Q: What does rev-vdW-DF2//r2SCAN+rVV10 give for the reaction [C2H5O]* + MoCl5 → Cl* + [C2H5O]MoCl4 at a full inhibitor layer of ethanol (bound by EtOH + OH* → C2H5O* + H2O; 3.4 per nm²), less one molecule per cell, on native oxide of molybdenum, modeled as amorphous MoO3 with 4.1 OH per nm² (1.46 nm² cell) (remark: not checked against measurements; one patch of a glass that a learned potential made)?
A: The transition-state energy (relative to the separated reactants) is -0.53 eV, the activation barrier (from the adsorbed state) is 0.82 eV and the reaction energy (from the separated reactants to the separated products) is -0.22 eV.

Task: estimate the optB88-vdW//r2SCAN+rVV10 result for the reaction Ru(EtCp)2 → Ru(EtCp)* + EtCp* (Ru(EtCp)2 = bis(ethylcyclopentadienyl)ruthenium) at a full inhibitor layer of bis(dimethylamino)dimethylsilane (bound by SiMe2(NMe2)2 → SiC6H17N2* + ½ H2; 2.0 per nm²) on clean molybdenum (110) surface (1.54 nm² cell) (remark: not checked against measurements; from a constrained structure, not a true saddle; the inhibitors move aside, over an unknown barrier).
Answer: transition-state energy (relative to the separated reactants) 0.62 eV, activation barrier (from the adsorbed state) 1.62 eV and shift of the transition-state energy by the inhibitor (inhibited less uninhibited surface, each at its best site) 2.80 eV

Task: estimate the rev-vdW-DF2//r2SCAN+rVV10 result for the reaction Mo(cht)(CO)3 → Mo(cht)(CO)2* + CO (Mo(cht)(CO)3 = tricarbonyl(cycloheptatriene)molybdenum) at a full inhibitor layer of acetic acid (bound by AcOH + NH2* → C2H3O2* + NH3; 4.3 per nm²), less one molecule per cell, on amorphous Si3N4, surface groups: 4.3 NH2/nm² + 4.3 NH/nm² (1.16 nm² cell) (remark: not checked against measurements; its edge-sharing tetrahedra may be unusually reactive; one patch of a glass that a learned potential made; the slab has a lower form).
Answer: transition-state energy (relative to the separated reactants) 1.07 eV, activation barrier (from the adsorbed state) 1.81 eV, shift of the transition-state energy by the inhibitor (inhibited less uninhibited surface, each at its best site) 0.34 eV, reaction energy (from the separated reactants to the adsorbed products) 0.92 eV and reaction energy (from the separated reactants to the separated products) 1.10 eV

Task: estimate the r2SCAN+rVV10 result for the reaction Ru(dmbd)(CO)3 → Ru(dmbd)(CO)2* + CO* (Ru(dmbd)(CO)3 = tricarbonyl(2,3-dimethylbutadiene)ruthenium) at a full inhibitor layer of butylphosphonic acid (bound by BuPO3H2 → PC4H10O3* + ½ H2; 5.7 per nm²), less one molecule per cell, on bare Ru(0001) (1.57 nm² cell) (remark: not checked against measurements; the reference layer relaxed to a lower form; the top may be a constrained point on the way into the layer).
Answer: transition-state energy (relative to the separated reactants) 2.49 eV

Task: estimate the r2SCAN+rVV10 result for the reaction B-O + HF → B-F + H-O of one molecule with one B-O bond in B/P co-doped amorphous silica (3 B and 2 P per 14 Si, Si28B6P4O75 supercell) (at one 1.37 Å bond picked for a low transition state, with the attacked B bonded to 3 O, and the leaving O to 1 B and 1 Si at an angle of 127° to the bond) (remark: barely checked against measurements; the glass is a bond-switching model; probably about 0.2 eV too low, to judge by coupled cluster on molecules).
Answer: transition-state energy (relative to the free gas and the empty glass) 0.52 eV and activation barrier (from the molecule's lowest state beside the bond) 0.99 eV

Task: estimate the optB88-vdW//r2SCAN+rVV10 result for the reaction [C4H9S]* + Hf(MeCp)2Me2 → Me* + [C4H9S]Hf(MeCp)2Me (Hf(MeCp)2Me2 = dimethylbis(methylcyclopentadienyl)hafnium) at a full inhibitor layer of butanethiol (bound by BuSH + OH* → C4H9S* + H2O; 3.3 per nm²), less one molecule per cell, on amorphous HfO2 with 6.7 OH/nm² (1.19 nm² cell) (remark: not checked against measurements; one patch of a glass that a learned potential made).
Answer: transition-state energy (relative to the separated reactants) 0.23 eV, activation barrier (from the adsorbed state) 1.40 eV, reaction energy (from the separated reactants to the adsorbed products) 0.19 eV and reaction energy (from the separated reactants to the separated products) 1.61 eV

Q: What does r2SCAN+rVV10 give for the reaction HfCp(NMe2)3 → Hf(C5H5)(NMe2)2* + NMe2* (HfCp(NMe2)3 = (cyclopentadienyl)tris(dimethylamido)hafnium) at a full inhibitor layer of butanal (bound by butanal → C4H7O* + ½ H2; 4.0 per nm²) on clean tungsten (110) surface (1.48 nm² cell) (remark: not checked against measurements; from a constrained structure, not a true saddle; the inhibitors move aside, over an unknown barrier)?
A: The transition-state energy (relative to the separated reactants) is 3.06 eV, the activation barrier (from the adsorbed state) is 3.76 eV and the shift of the transition-state energy by the inhibitor (inhibited less uninhibited surface, each at its best site) is 6.03 eV.

Task: estimate the r2SCAN+rVV10 result for the etch step (*O)SiF3 + HF(g) + H2O(g) → *OH + H2O(g) + SiF4(g) (HF breaking the last Si-O back bond, with H2O as the proton's relay; once the site has reacted with 2 HF) on amorphous SiO2 terminated with free OH groups at 1.4 per nm² (at the Si that starts bonded to F at 1.56, F at 1.57, F at 1.58 and O at 1.59 Å, whose 1.59 Å bond breaks, 1.45 nm² cell) (remark: this method missed its lab check on barriers; a higher saddle may lie on the way; one patch of a glass that a learned potential made; one site of one small amorphous model; the saddle covers only a later part of the step; the surface is metastable, as it has a lower form).
Answer: transition-state energy (relative to the separated reactants) -0.78 eV